Formula & Symmetry & System & Functional & Remark & γ_surf [J/m²] \\
\hline
FeSeS & Pmn21, #31 & (011) face, spin polarization neglected & r2SCAN+rVV10 & may be polar & 1.52 \\
Hf4GaSnC2 & P-6m2, #187 & (20-21) face & GGA-PBEsol & - & 2.08 \\
Zr6ReOs2 & Cmcm & (010) surface & r2SCAN meta-GGA & - & 2.14 \\
orthorhombic ZnAs & - & (101) face & r2SCAN+rVV10 & - & 0.76 \\